DFT results

[PBE0-D3(BJ)//ωB97X-D3(BJ)] reactant complex (RC) for ReCl5 + (CH3)2NNH2 → Re(CH3N(CH3)NH)Cl4 + HCl (protolysis, gas phase), triplet (remark: not checked against measurements; strong spin-orbit coupling is left out): enthalpy at 298 K relative to the separated reactants = -120.2 kJ/mol
[r²SCAN-D4//ωB97X-D3(BJ)] post-reactive complex for InCl3 + SiH(CH3)3 → InHCl2 + SiCl(CH3)3 (ligand exchange, gas phase), singlet (remark: not checked against measurements): enthalpy at 298 K relative to the separated reactants = -75.0 kJ/mol
[PW6B95-D3(BJ)//ωB97X-D3(BJ)] product-side complex along the gas-phase abstraction path from RhCl3 + GeH3 to RhCl2 + GeH3Cl, doublet (remark: not checked against measurements; a ground state's spin is unsure): enthalpy at 298 K relative to the separated reactants = -271.3 kJ/mol
[r²SCAN-D4//ωB97X-D3(BJ)] the reactant complex of the gas-phase protolysis In(CH3)3 + HN(CH3)2 → In(N(CH3)2)(CH3)2 + CH4, singlet (remark: not checked against measurements): enthalpy at 298 K relative to the separated reactants = -77.2 kJ/mol
[r²SCAN-D4//ωB97X-D3(BJ)] product-side complex along the gas-phase abstraction path from ReCl5 + CH3 to ReCl4 + CH3Cl, quartet (remark: not checked against measurements; strong spin-orbit coupling is left out): enthalpy at 298 K relative to the separated reactants = -114.0 kJ/mol
[PW6B95-D3(BJ)//ωB97X-D3(BJ)] product complex of the gas-phase reaction CoCp2 + Si(NH2)4 → Co(NH2)Cp + Si(NH2)3(cyclo[CHCHCHCHCH]), doublet; second reactant: a molecular model of an amino group; surface modeled: silicon nitride (remark: not checked against measurements): enthalpy at 298 K relative to the separated reactants = 98.5 kJ/mol
[PW6B95-D3(BJ)//ωB97X-D3(BJ)] product complex of the gas-phase silylation TaH3Cp2 + SiH4 → TaH3(SiH3)Cp + CpH, singlet (remark: not checked against measurements): enthalpy at 298 K relative to the separated reactants = 54.7 kJ/mol
[ωB97M-V//ωB97X-D3(BJ)] the reactant complex of the gas-phase protolysis BBr3 + CH3C(O)OH → BBr2OC(CH3)(O) + HBr, singlet (remark: not checked against measurements): enthalpy at 298 K relative to the separated reactants = -68.1 kJ/mol
[ωB97M-V//ωB97X-D3(BJ)] prereaction complex for gas-phase formation of Hf(OH)4 and HF from Hf(OH)3F and H2O by protonolysis, singlet (remark: not checked against measurements): enthalpy at 298 K relative to the separated reactants = -57.3 kJ/mol
[ωB97M-V//ωB97X-D3(BJ)] post-reactive complex for TiHI3 + SiH4 → TiH2I2 + SiH3I (ligand exchange, gas phase), singlet (remark: not checked against measurements): enthalpy at 298 K relative to the separated reactants = 58.1 kJ/mol
[ωB97M-V//ωB97X-D3(BJ)] reactant complex (RC) for RuCl4 + CH3CH(CH3)OH → Ru(CH3CH(CH3)O)Cl3 + HCl (protolysis, gas phase), singlet (remark: not checked against measurements; a ground state's spin is unsure): enthalpy at 298 K relative to the separated reactants = -72.7 kJ/mol
[PW6B95-D3(BJ)//ωB97X-D3(BJ)] reactant complex of the gas-phase abstraction Ni(Me-amd)2 + CH3 → Ni(CH3NC(CH3)NCH2)(Me-amd) + CH4, doublet; Me-amd: N,N'-dimethylacetamidinate (remark: not checked against measurements): enthalpy at 298 K relative to the separated reactants = -30.4 kJ/mol